[r2SCAN+rVV10//rev-vdW-DF2] Ru(C₂H₅)(CO)/Ru(10-11) adsorption system (remark: the same calculation in rev-vdW-DF2 missed its lab check): formation energy ΔE_f with respect to solid ruthenium and gaseous CH₄, H₂O and H₂ = 2.22 eV
[r2SCAN] amorphous phase of InGaZnO₄ (270 K/ps quench), O atom (bonded to 1 In, 1 Ga and 2 Zn; 2.66 Å from the defect) at interstitial H (charge -1; as H on metal; nearest metals Ga at 1.6 Å, Zn at 2.5 Å, Zn at 2.8 Å, Ga at 3.1 Å and Ga at 3.2 Å) (remark: not checked against measurements; a learned potential made the glass; usually not the lowest form at this charge; without the cell's charged background, about 0.2 eV higher per unit of positive charge; with the core hole its sign may differ): O 1s binding energy shift in the initial-state approximation, relative to the O mean in the pristine film = -0.78 eV, defect-induced initial-state shift in the O 1s binding energy of the same atom = -0.26 eV